Computed values

* (100)-oriented RuB2-type OsB2 surface, 7.2 Å thick film: DFT (r2SCAN) (remark: doubtful: it includes the strain energy of another functional's geometry) E_surf 2.67 J m⁻²
* K2PdCl6 in Fm-3m, (111) surface, 5.7 Å film: DFT (r2SCAN) theoretical smallest valence-to-conduction band gap at the same k-point 1.722 eV
* wurtzite MgS in P63mc, (10-10) surface, 10.5 Å film: DFT (LDA) E_surf 0.67 J m⁻²
* (110)-oriented chalcopyrite MgSiAs2 surface, 10.5 Å thick film: DFT (r2SCAN) CBM depth below vacuum 4.23 eV
* Tl3SbTe3 in R3m: DFT (r2SCAN) cell length a 11.07 Å, lattice parameter c 7.366 Å
* HfO2, film, in (100) orientation,, thickness ≈ 10 Å, S substituted for the outermost O: DFT (PBE) E_vac − E_VBM 6.55 eV
* shandite-type Ni3Sn2S2 in R-3m, Te substituting for S, 1 in 8: DFT (PBEsol) (remark: doubtful) mean distance between the dopant and its 3 nearest neighbours 2.445 Å
* SnGe7SSe5Te2 in Pm, No. 6: optB88-vdW volume 26.8 Å³/atom
* C in Fd-3m, No. 227: DFT (PBE) cell length a 3.568 Å; vs experiment: a = 3.57 Å (diamond, natural diamond)
* GaAlS3 in R3c, No. 161: PET-OMat-S (machine-learned potential) Voigt–Reuss–Hill shear modulus 37.67 GPa, aggregate Young's modulus Y (VRH) 99.09 GPa, single-crystal elastic constant C11 154.0 GPa, single-crystal elastic constant C12 69.48 GPa, single-crystal elastic constant C13 50.97 GPa, single-crystal elastic constant C33 154.1 GPa
* YLuB4C4 in P4/m, No. 83, neutral C self-interstitial, cell size N_atoms = 40: r2SCAN+rVV10 density of states N(E) averaged over approximately E_F ± 0.4 eV 0.147 states/eV per atom
* YPtCd in I4mm: PET-OMat-S (machine-learned potential) formation energy -0.76 eV atom⁻¹